Crystal & Symmetry & System & Functional & Remark & Largest spin moment on one atom [μB] \\
\hline
I$_{3}$Mo & Pmmn & Te$_\text{I}$ (site 2 of 4), site fraction 1/24 & DFT (LDA) & doubtful: the cell may not be fully relaxed & 2.326 \\